{"compound": "CuBC₄N₄ (copper(I) tetracyanoborate)", "space_group": "P4̄3m, no. 215", "system": "-3% uniaxial strain along [001]", "method": "HSE", "softest optical mode frequency at q = 0 (negative if unstable) [cm^-1]": 86.97}
{"compound": "Al1 S1 Se2 Te1 Tl1 Zn1", "space_group": "P1, no. 1", "method": "PET-OMat-S (machine-learned potential)", "K0 [GPa]": 30}
{"compound": "Al2 Ga1 Ge3 P3 S3", "space_group": "P31m, no. 157", "method": "r²SCAN+D3(BJ)", "mh* (harmonic average over directions) [m_0]": 0.429, "maximum phonon frequency at Γ (simulation cell) [cm^-1]": 441.5, "formation energy referenced to the P3m1 phases of AlPGeS and GaPGeS [meV per atom]": -3.030}
{"compound": "LuAl", "space_group": "Pm-3m", "system": "+1.6% uniaxial strain along [001]", "method": "HSE", "remark": "without LO-TO splitting", "highest phonon wavenumber at q = 0 (without LO–TO splitting) [cm^-1]": 231}
{"compound": "Pd1 Ti1 Zn2", "space_group": "F4̄3m, no. 216", "method": "vdW-DF", "density of states N(E) averaged over approximately EF ± 0.2 eV [states/eV per atom]": 0.558, "average band velocity magnitude at EF [10⁵ m/s]": 3.149}
{"compound": "Cd1 F1 H1 O1", "space_group": "Pnma, no. 62", "method": "vdW-DF-cx", "remark": "doubtful: it includes the strain energy of another functional's geometry", "formation energy [eV per atom]": -1.52}
{"compound": "Al1 Sb1 Te1 Zn1", "space_group": "R3m, no. 160", "method": "PET-OMAD-S+D3(BJ) (machine-learned potential)", "average volume per atom [Å^3/atom]": 27.6}
{"compound": "Ba2ZrHfO6", "space_group": "P4/mmm", "method": "GGA-PBEsol", "formation energy [eV per atom]": -3.47}
{"compound": "Ge3 Hg4 Si1 Te4", "space_group": "P3m1, no. 156", "system": "-2.25% biaxial strain in the (0001) plane", "method": "PET-OMat-S (machine-learned potential)", "average volume per atom [Å^3/atom]": 29.4}
{"compound": "Hg2Pb2TeSe3", "space_group": "Fmm2", "method": "MGGAC", "me* [m_0]": 0.26}
{"compound": "Ca1 O4 Rb2 Th1", "space_group": "P2/m, no. 10", "system": "+2.4% biaxial strain in the (010) plane", "method": "GGA-PBEsol", "remark": "without LO-TO splitting", "highest phonon wavenumber at q = 0 (without LO–TO splitting) [cm^-1]": 507}
{"compound": "Al2 As1 P1", "space_group": "P3m1, no. 156", "system": "-1.5% uniaxial strain along [0001]", "method": "LDA", "average volume per atom [Å^3/atom]": 21.0}
{"compound": "La6SnSiC2", "space_group": "Fm-3m", "method": "GGA-PBEsol", "formation energy [eV per atom]": -0.38}
{"compound": "Co1 Ru1 Ta1 Zn1", "space_group": "F4̄3m, no. 216", "method": "PBEsol+DMFT", "calculated band-gap energy [eV]": 0.00}
{"compound": "As2 B5 N3", "space_group": "Imm2, no. 44", "system": "on the lattice of B5N3P2", "method": "GGA-PBEsol", "R at 589 nm [%]": 22.85, "k (589 nm)": 0.220, "n(193 nm)": 3.267, "k (193 nm)": 1.819}
{"compound": "MoSi2-type Ti2Zn", "space_group": "I4/mmm", "method": "HSE", "formation energy [eV per atom]": -0.17}